[DFT-r2SCAN] Ta4In (C2/m): plasma frequency ωp = 2.97 eV, vF,rms = 2.70 ×10⁵ m/s, ρ0λ product = 16.3 ×10⁻¹⁶ Ω m², lowest plasma frequency ωp = 2.81 eV, ωp,max = 3.17 eV, product of resistivity and electron mean free path along the most favourable axis = 14.8 ×10⁻¹⁶ Ω m²
[DFT-r2SCAN] Hf₂Ti₄Ge₃C₃ (C2/c, monoclinic): plasma frequency ωp = 3.50 eV, vF,rms = 4.14 ×10⁵ m/s, ρ0λ product = 18.4 ×10⁻¹⁶ Ω m², lowest plasma frequency ωp = 2.72 eV, ωp,max = 3.85 eV, product of resistivity and electron mean free path along the most favourable axis = 15.9 ×10⁻¹⁶ Ω m²
[DFT-r2SCAN] LaCr₂P₂ (I4/mmm, tetragonal): plasma frequency ωp = 2.59 eV, vF,rms = 3.02 ×10⁵ m/s, ρ0λ product = 25.3 ×10⁻¹⁶ Ω m², lowest plasma frequency ωp = 1.44 eV, ωp,max = 3.00 eV, product of resistivity and electron mean free path along the most favourable axis = 19.2 ×10⁻¹⁶ Ω m²
[DFT-r2SCAN] ScTaB₃ (Cmcm, orthorhombic): plasma frequency ωp = 4.80 eV, vF,rms = 5.79 ×10⁵ m/s, ρ0λ product = 13.0 ×10⁻¹⁶ Ω m², lowest plasma frequency ωp = 3.92 eV, ωp,max = 6.12 eV, product of resistivity and electron mean free path along the most favourable axis = 7.95 ×10⁻¹⁶ Ω m²
[DFT-r2SCAN] Ti₃PdPt₂ZnIn₂ (Amm2, orthorhombic): plasma frequency ωp = 1.99 eV, vF,rms = 2.98 ×10⁵ m/s, ρ0λ product = 39.4 ×10⁻¹⁶ Ω m², lowest plasma frequency ωp = 0.63 eV, ωp,max = 3.27 eV, product of resistivity and electron mean free path along the most favourable axis = 15.3 ×10⁻¹⁶ Ω m²
[DFT-r2SCAN] ZrTa₂Mn₃ (P4/mmm, tetragonal): plasma frequency ωp = 4.47 eV, vF,rms = 4.35 ×10⁵ m/s, ρ0λ product = 12.8 ×10⁻¹⁶ Ω m², lowest plasma frequency ωp = 4.00 eV, ωp,max = 4.70 eV, product of resistivity and electron mean free path along the most favourable axis = 12.0 ×10⁻¹⁶ Ω m²
[DFT-r2SCAN] Sr₂MgIn₄Ga₃ (P4̄m2, tetragonal): plasma frequency ωp = 4.01 eV, vF,rms = 8.27 ×10⁵ m/s, ρ0λ product = 26.6 ×10⁻¹⁶ Ω m², lowest plasma frequency ωp = 2.23 eV, ωp,max = 4.66 eV, product of resistivity and electron mean free path along the most favourable axis = 20.4 ×10⁻¹⁶ Ω m²
[DFT-r2SCAN] Ti₅VMn₆ (Immm, orthorhombic): plasma frequency ωp = 4.32 eV, vF,rms = 3.41 ×10⁵ m/s, ρ0λ product = 10.0 ×10⁻¹⁶ Ω m², lowest plasma frequency ωp = 4.00 eV, ωp,max = 4.70 eV, product of resistivity and electron mean free path along the most favourable axis = 7.94 ×10⁻¹⁶ Ω m²
[DFT-r2SCAN] Mg₂Ni₆C (P4/mmm, tetragonal): plasma frequency ωp = 2.03 eV, vF,rms = 3.80 ×10⁵ m/s, ρ0λ product = 47.8 ×10⁻¹⁶ Ω m², lowest plasma frequency ωp = 1.67 eV, ωp,max = 2.19 eV, product of resistivity and electron mean free path along the most favourable axis = 40.8 ×10⁻¹⁶ Ω m²
[DFT-r2SCAN] SrFe2Ge2 (C2/m): plasma frequency ωp = 2.12 eV, vF,rms = 2.92 ×10⁵ m/s, ρ0λ product = 33.2 ×10⁻¹⁶ Ω m², lowest plasma frequency ωp = 1.52 eV, ωp,max = 2.49 eV, product of resistivity and electron mean free path along the most favourable axis = 26.0 ×10⁻¹⁶ Ω m²
[DFT-r2SCAN] Hf₃Ni₈Cu (R3m, rhombohedral): plasma frequency ωp = 2.52 eV, vF,rms = 2.02 ×10⁵ m/s, ρ0λ product = 17.3 ×10⁻¹⁶ Ω m², lowest plasma frequency ωp = 2.12 eV, ωp,max = 2.70 eV, product of resistivity and electron mean free path along the most favourable axis = 15.1 ×10⁻¹⁶ Ω m²
[DFT-r2SCAN] TaPtGe (Pnma, orthorhombic): plasma frequency ωp = 2.91 eV, vF,rms = 3.32 ×10⁵ m/s, ρ0λ product = 20.5 ×10⁻¹⁶ Ω m², lowest plasma frequency ωp = 2.50 eV, ωp,max = 3.23 eV, product of resistivity and electron mean free path along the most favourable axis = 16.8 ×10⁻¹⁶ Ω m²
[DFT-r2SCAN] Pt7Sn (Fm-3m): plasma frequency ωp = 4.26 eV, vF,rms = 3.12 ×10⁵ m/s, ρ0λ product = 9.09 ×10⁻¹⁶ Ω m²
[DFT-r2SCAN] Y₄PdAu₃ (Pmm2, orthorhombic): plasma frequency ωp = 3.75 eV, vF,rms = 4.43 ×10⁵ m/s, ρ0λ product = 16.7 ×10⁻¹⁶ Ω m², lowest plasma frequency ωp = 2.83 eV, ωp,max = 4.23 eV, product of resistivity and electron mean free path along the most favourable axis = 13.2 ×10⁻¹⁶ Ω m²
[DFT-r2SCAN] Zr₄AuZn₅ (C2/m, monoclinic): plasma frequency ωp = 3.05 eV, vF,rms = 3.47 ×10⁵ m/s, ρ0λ product = 19.4 ×10⁻¹⁶ Ω m², lowest plasma frequency ωp = 2.28 eV, ωp,max = 3.38 eV, product of resistivity and electron mean free path along the most favourable axis = 15.6 ×10⁻¹⁶ Ω m²
[DFT-r2SCAN] Hf₂ZnSi₂ (C2/m, monoclinic): plasma frequency ωp = 2.25 eV, vF,rms = 3.56 ×10⁵ m/s, ρ0λ product = 41.0 ×10⁻¹⁶ Ω m², lowest plasma frequency ωp = 1.99 eV, ωp,max = 2.42 eV, product of resistivity and electron mean free path along the most favourable axis = 37.9 ×10⁻¹⁶ Ω m²